First-principles data

interface between TiSi and Si(100), with In segregated at the interface by r²SCAN with HSE06 band edges (remark: this method failed its lab check) → electron Schottky barrier 0.54 eV, hole Schottky barrier 0.58 eV
ZnO(10$\bar{1}$0)/CuAu(101) interface by r²SCAN+rVV10 with HSE06 band edges → electron Schottky barrier 0.52 eV
IrSi on Si(110), with segregated W by r²SCAN with HSE06 band edges (remark: this method failed its lab check) → electron Schottky barrier 0.63 eV, hole Schottky barrier 0.49 eV
Sm(0001) (P6$_3$/mmc)/CdAs$_2$O$_6$(10$\bar{1}$1) (P$\bar{3}$1m) interface by r²SCAN+rVV10 with HSE06 band edges (remark: this method failed a lab check: a barrier's change between two metals on one substrate; 4f levels left out) → electron Schottky barrier -0.15 eV, hole Schottky barrier 4.37 eV
Pt(110) contact to monolayer ZrSe$_3$ by r²SCAN+rVV10 with HSE06 band edges (remark: the sheet didn't stay whole; this method failed a lab check: a barrier's change between two contacts, against spectra) → electron Schottky barrier 0.342 eV, hole Schottky barrier 0.881 eV
Re2P on Ge(001) by r²SCAN with HSE06 band edges (remark: this method failed its lab check) → electron Schottky barrier 0.61 eV, hole Schottky barrier 0.05 eV
TiAlN$_2$(001) (P4/mmm) [rock salt (100)]/SrO(100) (Fm$\bar{3}$m) interface by r²SCAN+rVV10 with HSE06 band edges (remark: this method failed a lab check: a barrier's change between two metals on one substrate) → electron Schottky barrier 0.29 eV, hole Schottky barrier 4.49 eV
interface between PdSb$_2$ and Si(110) by r²SCAN with HSE06 band edges (remark: this method failed its lab check) → electron Schottky barrier 0.73 eV, hole Schottky barrier 0.39 eV
TaN(10$\bar{1}$0) (P$\bar{6}$m2)/InSb(100) (F$\bar{4}$3m) interface by r²SCAN+rVV10 with HSE06 band edges (remark: this method failed a lab check: a barrier's change between two metals on one substrate) → electron Schottky barrier -0.35 eV, hole Schottky barrier 0.43 eV
Pd(001)/GaN(0001) contact with an interfacial H interstitial, 1.42×10¹⁴ per cm² by r²SCAN (remark: the cell has a built-in field; a lone dopant may differ; an idealized interface; this method failed its lab check on Si and Ge) → n-type Schottky barrier height 1.32 eV, Φ$_{Bp}$ 1.03 eV
interface between YCu$_2$ and c-BN(001) by r²SCAN with HSE06 band edges (remark: this method failed its lab check) → electron Schottky barrier 3.80 eV, hole Schottky barrier 1.98 eV
interface between Re and 6H-SiC(0001) by r²SCAN with HSE06 band edges (remark: this method failed its lab check) → electron Schottky barrier 1.34 eV, hole Schottky barrier 1.57 eV; vs experiment: Re on SiC (6H): Schottky barrier for electrons = 0.8 eV (single crystal, (0001) face, 298 K, n-type, Si-face, XPS)